free-standing α-Al2O3 in the corundum structure (R-3c, (0001) slab, thickness = 7 cation layers), indexed on a 4.8 × 4.8 × 13.0 Å cell, 2×2 cell, bare, doped with 1 Ga for Al per 78 Å² cell, dopants in the outermost cation layer; PBEsol on r2SCAN+rVV10 geometries (remark: not checked against measurements); solution energy (taking up β-Ga2O3 and giving off corundum): -0.470 eV per Ga; change on doping in the vacuum-level step (face near the dopants minus far face): -0.02 eV